Simulation summary

An O atom (bonded to 3 In and 1 Ga; 3.12 Å from the defect) at interstitial H (charge +1; as a hydroxyl; nearest metals In at 2.5 Å, In at 2.7 Å, In at 2.9 Å, In at 3.0 Å and In at 3.1 Å) in In-Ga-O in the amorphous phase (In:Ga at. ratio 3:1) was studied in LAK on r2SCAN geometries (remark: such values missed their lab check; a learned potential made the glass), where its ¹⁷O quadrupole coupling C_Q (eQV_zz/h) equals 1.64 MHz.
Within PBEsol + non-self-consistent spin-orbit coupling on rescaled r2SCAN geometries, a free-standing 1.49 nm thick (11-20) film of Al3Ir (space group P63/mmc) (7 atomic layers) is found to have a N(E$_{F}$) of 0.201 states/(eV atom).
a parallel bilayer of GaSe-type AlS on PtS2 sliding from AbC AbbA to AbC BccB stacking (sites lettered from the bottom, anions in capitals, strained to a common lattice) was studied in rev-vdW-DF2 (remark: not checked against measurements; this method probably binds layers somewhat too strongly), where its interlayer binding energy (in AbC AbbA stacking) equals 17.92 meV/Å², its E$_{barrier}$ for interlayer sliding out of AbC AbbA stacking equals 18.60 meV per unit cell, its area-normalized sliding barrier for sliding away from AbC AbbA stacking equals 1.698 meV Å⁻² and its ΔE$_{slide}$ out of AbC BccB stacking equals 12.64 meV per unit cell.
a free-standing (111) slab of polar orthorhombic (Pca21) Hf$_{0.5}$Zr$_{0.5}$O$_{2}$ with 6 cation layers (polar axis c, Hf and Zr in alternate planes, with 1 × (OH⁻ added on the positive face and H⁺ added on the negative face), doped with 2 N for O and 1 O vacancy per 45 Å² cell, dopants in the outermost cation layer at the polarization's negative face) was studied in r2SCAN on r2SCAN+rVV10 geometries (remark: not checked against measurements; includes a lasting rearrangement of the host), where its N solution energy E$_{sol}$ (NH$_{3}$ as source, H$_{2}$O as by-product) equals 2.387 eV per N.
the gas-phase reaction Fe(CO)4(PF3) → Fe(CO)4 + PF3 was studied in ωB97M-V//PBE0-D3(BJ) (remark: this method missed its lab check; unsure, as CCSD(T) disagrees; a ground state's spin is unsure), where its Gibbs energy change on reaction at 700 K and 1 bar equals -1 kJ mol⁻¹.
CHCHC on the Al-terminated (110) surface of D0₂₃ ZrAl$_{3}$ was studied in RPBE//rev-vdW-DF2 (remark: the same calculation in rev-vdW-DF2 missed its lab check), where its formation energy relative to CH$_{4}$(g) and H$_{2}$(g) equals 4.50 eV.
The reaction 1/2 Cl2(g) → Cl(surface) on initially adsorbate-free p(2×2) buckled-dimer Si$_{0.5}$Ge$_{0.5}$(100), bearing 1.6 adsorbed Cl atoms per nm² (1.23 nm² surface cell) was studied in HSE06//r2SCAN+rVV10 (remark: r2SCAN+rVV10 missed its lab check on metals; one random arrangement of the alloy), where its mean energy change of the reaction on going from zero to this coverage equals -2.38 eV.
the transition state of the gas-phase protolysis MoO2F2 + (CH3)3CNH2 → MoO2((CH3)3CNH)F + HF (on the singlet surface) was studied in ωB97X-D3(BJ), where its imag. freq. (abs. value) equals 243 cm⁻¹ and its sum of Hirshfeld charges on the atoms of the first reactant equals -0.17 e.
Within HSE06-D3(BJ) on r2SCAN+rVV10 geometries, an isolated O atom on unsupported monolayer MoS$_{2}$ (1H phase) with one upper-surface S vacancy (remark: r2SCAN+rVV10 missed the one such barrier measured; bonds of the sheet break open; the guest pulls one of the sheet's atoms from its place; assumes that the spin changes freely; partly strain, at r2SCAN+rVV10's lattice constant) is found to have an activation energy for crossing the sheet downward from its landing site of 6.39 eV and a penetration barrier from the lower side, relative to the initially adsorbed state of 2.92 eV.
The reaction O-SnBr3* + H2O → O-SnBr2(OH)* + HBr (co-reactant's ligand exchange; following O-H* + SnBr4 → O-SnBr3* + HBr; the grafted Sn is bonded to three O of the surface) on amorphous InGaZnO4 with 6.9 OH per nm² (1.16 nm² cell) was studied in HSE06-D3(BJ)//r2SCAN+rVV10 (remark: r2SCAN+rVV10 missed its lab check on barriers; a lower path may exist; one patch of a glass that a learned potential made; other bonds change too; the barrier may be largely the molecule's release from another site; the saddle may be that of another motion), where its activation energy from the adsorbed state equals 1.70 eV, its ΔE‡ measured from the infinitely separated reactants equals 0.56 eV, its ΔE‡_rev (referenced to an intermediate) equals 0.71 eV and its E$_{a}$,overall incl. desorption (largest energy increase from any state to a later one) equals 2.14 eV.
An O atom (neighbours Ga at 1.86 Å (which has 5 O), Ga at 1.88 Å (5 O), Zn at 2.10 Å (4 O), In at 2.14 Å (6 O)) in amorphous mixed oxide of indium, gallium and zinc in the atomic proportions 2:1:1 (defect-free, melt-quenched sample 8, broadened by 1 eV, energy scale aligned to the experimental peak of ZnO) was studied in r2SCAN with a full core hole (remark: such values missed their lab check; a learned potential made the glass), where its O K-edge onset energy (σ = 0.25 Mb) equals 533.05 eV, its normalized first moment of the O K-edge XAS spectrum over 528–548 eV equals 538.89 eV, its O K-edge NEXAFS peak position (1st of 2) equals 534.9 eV and its O K-edge XAS peak position (peak 2 of 2) equals 537.7 eV.
Within r2SCAN + transition-state theory with a kT/h prefactor, an O vacancy near the interface of Al-doped HfO$_{2}$/SiO$_{2}$ on Si(001) (0.8 Å into the amorphous SiO2 from interface 2, the first interface of SiO2 with HfO2, total charge 0, reaction: Si-Si + HF → Si-F + H-Si) (remark: one path at one site in one model; may include a change elsewhere in the stack; not checked against measurements) is found to have a log10 k$_{f}$ (k$_{f}$ in s⁻¹, ZPE-corrected) at 125 °C of 3.4, a log10 k$_{f}$ (k$_{f}$ in s⁻¹, ZPE-corrected) at 400 °C of 7.5, a base-10 logarithm of the reverse rate constant (s⁻¹) including zero-point energy at 125 °C of -16.0 and a base-10 logarithm of the reverse rate constant (s⁻¹) including zero-point energy at 400 °C of -4.0.
Within DFT-r2SCAN, an O atom (bonded to 3 Ga; 3.98 Å from the defect) at an O vacancy (charge +2; the missing O was bonded to 3 Ga; nearest metals Ga at 2.3 Å, Ga at 2.3 Å, Ga at 2.5 Å, Ga at 3.1 Å and Ga at 3.1 Å) in amorphous Ga2O3 (remark: not checked against measurements; a learned potential made the glass; without the cell's charged background, about 0.2 eV higher per unit of positive charge; with the core hole its sign may differ) is found to have an initial-state O 1s core-level shift (CLS) from the mean O binding energy in the defect-free film of 0.14 eV and an O 1s binding energy shift in the initial-state approximation, relative to the same atom without the defect of 0.25 eV.
Within DFT-HSE06, Rh on Ti's site in rutile TiO2 (space group P42/mnm) (net spin 3 μB at charge +2 and 2 μB at charge +1) (remark: depends on the cell's size; the host itself traps this carrier about as well) is found to have an ε(+2/+1) − E$_{v}$ of 0.43 eV and an E$_{c}$ − ε(+2/+1) of 2.99 eV.
Within DD-PBE0 on HSE06 geometries, a molybdenum-on-aluminum substitution in AlN (charge 0, spin 1/2, about Cs symmetry, nucleus: Al with 4 N at 1.88 to 1.89 Å, 3.13 Å from the atom with the most spin, mean of 2 alike) (remark: the ground state is unsure; the isotropic part lacks core polarization) is found to have an a$_{iso}$(²⁷Al) of 16.8 MHz and a ²⁷Al anisotropic hyperfine constant b (A∥ = a + 2b) of 1.58 MHz.
A Zn atom (bonded to 5 O; 3.41 Å from the defect) at an O vacancy (charge +2; the missing O was bonded to 1 In, 1 Ga and 2 Zn; nearest metals Zn at 2.1 Å, Zn at 2.3 Å, In at 2.4 Å, Ga at 2.4 Å and Zn at 3.3 Å) in amorphous In-Ga-Zn oxide (In:Ga:Zn = 2:1:3) was studied in LAK on r2SCAN geometries (remark: such values missed their lab check; a learned potential made the glass), where its ⁶⁷Zn quadrupole coupling C_Q (eQV_zz/h) equals 26.3 MHz.
Within RPBE//rev-vdW-DF2, the dissociation of adsorbed CHCHCHCC into adsorbed CHCHCC and CH on the Al-terminated Ni$_{2}$Al$_{3}$(10$\bar{1}$1) surface is found to have a transition-state energy relative to the adsorbed reactant of 1.67 eV.
Within DFT-PBEsol, the band of the rock of CH3 bonded to Si (mixed with the antisymmetric Si-C stretch of CH3 bonded to Si; the 3rd highest in wavenumber of 3 such; 2 modes per cell) at the reacting site after the step O-H* + SiMe3(NMe2) → O-SiMe3* + HNMe2 on surface-hydroxylated α-Al$_{2}$O$_{3}$(1$\bar{1}$02) with both non-bridging (4.1 nm⁻²) and bridging (4.1 nm⁻²) OH (cell area 1.2 nm²) (remark: such values missed their lab check in r2SCAN+rVV10; the product may have lower forms) is found to have an intensity-weighted centroid of the harmonic frequencies of 649 cm⁻¹.
An O atom (bonded to 3 Ga; 2.94 Å from the defect) at an O vacancy holding one H (charge +1; as H on metal; the missing O was bonded to 2 Ga and 1 Zn; nearest metals Ga at 1.8 Å, Ga at 2.2 Å, Zn at 2.4 Å, Ga at 2.9 Å and Ga at 3.1 Å) in Ga-Zn-O in the amorphous phase (Ga:Zn at. ratio 5:1) was studied in LAK on r2SCAN geometries (remark: such values missed their lab check; a learned potential made the glass), where its ¹⁷O quadrupole coupling C_Q (eQV_zz/h) equals 5.42 MHz.
A surface O atom (bonded to Si, and to O of the adsorbate; 2.2 Å below the adsorbate-free surface's top heavy atom) beside adsorbed atomic O on α-quartz SiO$_{2}$(10$\bar{1}$0) (vicinal silanol density 7.6 nm⁻²) (areal coverage of 0.76 per square nanometer) was studied in PBEsol ΔSCF on r2SCAN+rVV10 geometries (remark: its lab check passed, but had no case like this; at best metastable, as a reacted form is lower; a bond of the surface opens; less sure, as electrons probably drifted into a level that the hole pulls down), where its O 1s binding energy (referenced to the vacuum level of the adsorbate-free surface, calibrated to one measured line) equals 539.17 eV and its XPS chemical shift of O 1s from the substrate component equals 1.10 eV.
Lithium at an interstitial site in Mo$_{2}$C (space group Pbcn) was studied in RPBE on r2SCAN geometries (remark: not checked against measurements), where its solution energy of Li relative to bulk Li equals 2.97 eV.
Within r2SCAN with semicore states, an O atom (bonded to 2 In and 2 Zn at 2.03 to 2.16 Å) in amorphous mixed oxide of indium, gallium and zinc in the atomic proportions 1:3:6 (non-defective cell, melt-quench realization 6) (remark: such values missed their lab check; a learned potential made the glass; the sign means little, as η is near 1) is found to have a ¹⁷O quadrupole coupling C_Q (eQV_zz/h) of 3.15 MHz.
An O atom (neighbours Ga at 1.81 Å (which has 4 O), Ga at 1.84 Å (4 O), Ga at 2.06 Å (6 O)) in amorphous In-Ga oxide (In:Ga = 1:5) (defect-free, quenched sample 3) was studied in LAK ΔSCF on r2SCAN geometries (remark: not checked against measurements; a learned potential made the glass), where its O 1s core-level shift (CLS) from the mean O binding energy in the pristine film equals 0.20 eV.
Within r2SCAN with semicore states, a Ga atom (bonded to 4 O at 1.82 to 1.87 Å) in In-Ga-O in the amorphous phase (In:Ga at. ratio 1:2) (non-defective cell, melt-quench realization 6) (remark: such values missed their lab check; a learned potential made the glass) is found to have a ⁷¹Ga quadrupole coupling C_Q (eQV_zz/h) of -20.9 MHz.
Within DFT-r2SCAN, Ta diffusion along the coincidence interface of Ru(0001) with N-terminated TiN(111) (matched at 16:13 surface cells, rotated by 13.9°, TiN strained by 0.3% and 0.3%) (remark: this method missed its lab check; an idealized interface) is found to have a segregation energy, E$_{seg}$, with respect to the most stable bulk site in Ru (negative for attraction) of -1.79 eV.
Within HISS, Hf on Si's site near the interface of SiO2 on Si(001) (model 3) (1.7 Å into the amorphous SiO2 from interface 2, at a site bonded to 4 O, Fermi level at the VBM of Si, against hcp Hf and Si) (remark: one site in one model; a hybrid's energy for a metal is a doubtful reference; not checked against measurements) is found to have a ΔH$_{f}$ (q = 0) of -1.17 eV.
Within ωB97X-V, the product complex of the gas-phase ligand exchange NiH(tmeda)Cl + SiH4 → NiH2(tmeda) + SiH3Cl (triplet; tmeda: tetramethylethylenediamine) is found to have a r(Ni–Cl) of the scissile bond of 4.40 Å, a Ni–Cl Mayer BO (bond cleaved in the reaction) of 0.03, a r(Si–H) of the scissile bond of 1.79 Å, a Si–H Mayer BO (bond cleaved in the reaction) of 0.45, a Ni–H separation for the bond created by the reaction of 1.68 Å and a Mayer bond order of the new Ni–H bond made by the reaction of 0.45.
A C atom (bonded to 2 H and 2 C; one of 2 alike) of intact adsorbed BuOH on surface-hydroxylated m-ZrO$_{2}$($\bar{1}$11) (4.5 OH_br/nm²) (areal coverage of 0.75 per square nanometer) was studied in PBEsol ΔSCF on r2SCAN+rVV10 geometries (remark: not checked against measurements; a bond of the surface opens), where its core-level C 1s binding-energy shift (relative to C bonded to 2 H and 2 C in gaseous BuOH, a mean over 2 such atoms) equals -0.53 eV.
Within r2SCAN with HSE06 band edges, gold at an interstitial site in wurtzite BeO (remark: a lower state may be missing; spin-orbit coupling matters here, and is left out; less sure for a partly filled d or f shell; the carriers may be the host's own; the host's gap may be too narrow; the guest may have taken a host atom's site) is found to have an ε(+1/−1) − E$_{v}$ of 5.95 eV and an E$_{c}$ − ε(+1/−1) of 3.62 eV.
Ge(111) with a full H monolayer, one per outermost Ge, plus 2.4 adsorbed O per nm² (1.25 nm² surface cell) was studied in rev-vdW-DF2//r2SCAN+rVV10 (remark: r2SCAN+rVV10 missed its lab check on level shifts), where its E$_{vac}$(modified) − E$_{vac}$(unmodified), each relative to the potential deep in the slab equals 0.19 eV.
the reaction Ir(MeCp)(cod)* → Ir(cod)* + (MeCp)* on Ir(211) precovered with 1.1 (MeCp) per nm² (1.82 nm² cell, cod: 1,5-cyclooctadiene) was studied in harmonic transition-state theory on RPBE//rev-vdW-DF2 (remark: may be too fast, as any rise to the separated fragments isn't counted), where its log10 of the probability of reaction per impinging gas molecule at 300 °C, provided the layer does not block it equals -7.5.
Within RPBE//rev-vdW-DF2, the step CH$_{3}$NCH$_{2}$* → CH$_{3}$N* + CH$_{2}$* on the θ phase of CuAl$_{2}$, (101) facet, Al/Cu-terminated is found to have a transition-state energy relative to the adsorbed reactant of 1.49 eV and an apparent activation energy relative to the gas-phase reactant of 0.80 eV.